Q: What does transition-state theory on r2SCAN+rVV10 give for one He atom on free-standing monolayer 1H-MoSe₂ with O in place of one Se of the upper face (remark: not checked against measurements; rough, by a factor of ten or more; no tunnelling)?
A: The log10 of the rate of crossing the barrier through the sheet in s⁻¹ (per opening, from the gas at 1 bar, 25 °C) is -74.7, the log10 of the prefactor for crossing the barrier through the sheet in s⁻¹ (per opening, from the gas at 1 bar, 25 °C) is 5.8, the log10 of the rate of crossing the barrier through the sheet in s⁻¹ (per opening, from the gas at 1 bar, 400 °C) is -29.3 and the log10 of the prefactor for crossing the barrier through the sheet in s⁻¹ (per opening, from the gas at 1 bar, 400 °C) is 6.3.

Q: What does transition-state theory on HSE06-D3(BJ) on r2SCAN+rVV10 geometries give for one HF molecule on suspended graphene containing a double vacancy whose 4 edge atoms are replaced by N (remark: not checked against measurements; rough, by a factor of ten or more; no tunnelling)?
A: The log10 of the rate of crossing the barrier through the sheet in s⁻¹ (per opening, from the gas at 1 bar, 25 °C) is -56.6 and the log10 of the rate of crossing the barrier through the sheet in s⁻¹ (per opening, from the gas at 1 bar, 400 °C) is -22.6.

Q: What does transition-state theory on r2SCAN+rVV10 give for B/1H-WS₂ (one B atom, free-standing monolayer, one top-side V_S) (remark: not checked against measurements; bonds of the sheet break open; only between two bound sites, not for getting free; rough, by a factor of ten or more; no tunnelling)?
A: The log10 of the rate of crossing the barrier through the sheet in s⁻¹ (from where it lands from above, 25 °C) is -37.5, the log10 of the prefactor for crossing the barrier through the sheet in s⁻¹ (from where it lands from above, 25 °C) is 12.8, the log10 of the rate of crossing the barrier through the sheet in s⁻¹ (from where it lands from above, 400 °C) is -9.4 and the log10 of the prefactor for crossing the barrier through the sheet in s⁻¹ (from where it lands from above, 400 °C) is 12.9.

Q: What does transition-state theory on r2SCAN+rVV10 give for one Cl atom on free-standing monolayer 1H-WS₂ with two S vacancies, one in each face and as close as they can be (remark: not checked against measurements; bonds of the sheet break open; the atom probably desorbs more easily than it passes; rough, by a factor of ten or more; no tunnelling)?
A: The log10 of the rate of crossing the barrier through the sheet in s⁻¹ (from where it lands, 25 °C) is -54.7, the log10 of the prefactor for crossing the barrier through the sheet in s⁻¹ (from where it lands, 25 °C) is 12.4, the log10 of the rate of crossing the barrier through the sheet in s⁻¹ (from where it lands, 400 °C) is -17.2 and the log10 of the prefactor for crossing the barrier through the sheet in s⁻¹ (from where it lands, 400 °C) is 12.5.

Q: What does transition-state theory on rev-vdW-DF2 on r2SCAN+rVV10 geometries give for one Br atom on free-standing graphene with a four-atom hole (one C and its three neighbours) whose 6 rim atoms each carry one H (remark: not checked against measurements; the atom probably desorbs more easily than it passes; rough, by a factor of ten or more; no tunnelling)?
A: The log10 of the rate of crossing the barrier through the sheet in s⁻¹ (from where it lands, 25 °C) is -22.9 and the log10 of the rate of crossing the barrier through the sheet in s⁻¹ (from where it lands, 400 °C) is -3.9.

Task: estimate the transition-state theory on r2SCAN+rVV10 result for Br/1H-MoS₂ (one Br atom, free-standing monolayer, one top-side V_S) (remark: not checked against measurements; bonds of the sheet break open; the atom probably desorbs more easily than it passes; rough, by a factor of ten or more; no tunnelling).
Answer: log10 of the rate of crossing the barrier through the sheet in s⁻¹ (from where it lands from above, 25 °C) -126.3, log10 of the prefactor for crossing the barrier through the sheet in s⁻¹ (from where it lands from above, 25 °C) 12.2, log10 of the rate of crossing the barrier through the sheet in s⁻¹ (from where it lands from above, 400 °C) -49.1 and log10 of the prefactor for crossing the barrier through the sheet in s⁻¹ (from where it lands from above, 400 °C) 12.2